Simulation summary

Compound & Symmetry & Method & Net moment [μB/atom] \\
\hline
monoclinic ordered Hg$_{0.4}$Cd$_{0.4}$Zn$_{0.2}$Te & #5 & r²SCAN+rVV10 & 0.00 \\